Computed values

r2SCAN on HSE06 geometries run on HfO2 (Pca21), Y on Hf's site next to a vacancy of O, charge 0, spin 1/2, on the O site with 3 Hf at a mean 2.10 Å, about C1 symmetry, nucleus: O with 3 Hf at 2.02 to 2.21 Å, 4.02 Å from the atom with the most spin (remark: the electron may be partly the host's own) finished: e²qQ/h for ¹⁷O = 1.65 MHz, N↑ − N↓ in the atom's Voronoi cell = 0.038 electrons
r2SCAN on HSE06 geometries run on corundum (Al2O3), zinc-yttrium pair (Zn_Al–Y_Al), charge +2, spin 3/2, about C1 symmetry, nucleus: O with 2 Al at 1.89 to 1.90 Å, 1 Zn at 2.05 Å and 1 Y at 2.12 Å, 2.61 Å from the atom with the most spin (remark: the ground state is unsure; the sign means little, as η is near 1) finished: e²qQ/h for ¹⁷O = 3.29 MHz